{"formula": "ZnAl2GeAs4", "sg": "No. 121", "xc": "DD-r2SCANH with spin-orbit coupling", "computed band gap [eV]": 1.6}
{"formula": "Te2O5 (tellurium pentoxide)", "sg": "No. 4", "xc": "HSE06 hybrid DFT", "net moment [μB/atom]": 0.0}
{"formula": "Bi8Al2CrSi9O36", "sg": "No. 1", "xc": "r2SCAN meta-GGA", "shear modulus [GPa]": 39, "Young's modulus [GPa]": 94}
{"formula": "(11-20)-oriented YRh3 surface", "sg": "No. 166", "xc": "r2SCAN meta-GGA", "work function [eV]": 4.1}
{"formula": "ZnBe3Se4", "sg": "No. 31", "xc": "r2SCAN meta-GGA", "electronic permittivity by r2SCAN": 5.78}
{"formula": "(210)-oriented HfTe4 surface", "sg": "No. 124", "xc": "r2SCAN+rVV10", "surface energy [J/m2]": 0.4}
{"formula": "(111)-oriented Ca6SnO8 surface", "sg": "No. 225", "xc": "r2SCAN meta-GGA", "surface energy [J/m2]": 1.6}
{"formula": "Ni2RhP2", "sg": "Cmcm", "xc": "r2SCAN meta-GGA", "energy of formation [eV/atom]": -0.5}